CuAlTe2 (R3m) / r²SCAN-L / electronic density of states near the Fermi level (within about 0.2 eV) 0.073 states/eV per atom
hexagonal Ti2TaAlC2 (No. 186) / rev-vdW-DF2 / volume per atom 12.8 A^3/atom